Computed values

According to HSE06, Mg on Si's site in 3C-SiC (F-43m) (net spin 1 μB at charge -1 and 0 μB at charge -2) (remark: such barriers missed their lab check, and real ones can be far lower) has a classical activation energy for electron capture at charge -1, from the CC diagram of 0.15 eV, an activation barrier for capture of an electron at charge -1, Marcus model of 0.20 eV and a hole capture barrier from Marcus theory (initial charge state -2) of 0.46 eV.

At the HSE06 level, a Mg-for-Ti substitution in anatase TiO2 (I41/amd, tetragonal) (total magnetic moment 1 μB for q = -1 and 0 μB for q = -2) (remark: one charge is never the lowest (negative U); the host also self-traps holes; from an extrapolated curve; such barriers missed their lab check, and real ones can be far lower) shows a classical barrier for hole capture at charge state -2 (configuration-coordinate diagram) of 0.02 eV and a hole capture barrier from Marcus theory (initial charge state -2) of 0.04 eV.

At the HISS level, the H-Ca pair (H_{i}–Ca_{Hf}) in monoclinic HfO2 (P21/c, monoclinic) (total magnetic moment 1 μB for q = +2 and 0 μB for q = +1) (remark: the same atoms are lower as another defect; the host also self-traps holes; from an extrapolated curve; such barriers missed their lab check, and real ones can be far lower) shows a classical barrier for hole capture at charge state +1 (configuration-coordinate diagram) of 0.07 eV and a hole capture barrier from Marcus theory (initial charge state +1) of 0.07 eV.

According to HSE06, Zn on Zr's site in monoclinic ZrO2 (P21/c) (net spin 0 μB at charge 0 and 1 μB at charge -1) (remark: one charge is never the lowest (negative U); one vibration describes it poorly; the host also self-traps holes; such barriers missed their lab check, and real ones can be far lower) has a classical barrier for hole capture at charge state -1 (configuration-coordinate diagram) of 0.25 eV.

According to DD-r2SCAN, N on O's site in α-Al2O3 (R-3c) (net spin 0 μB at charge +3 and 1 μB at charge +2) (remark: it has rearranged away from the named sites; a lower electronic state was found; from an extrapolated curve; such barriers missed their lab check, and real ones can be far lower) has a classical activation energy for electron capture at charge +3, from the CC diagram of 0.77 eV.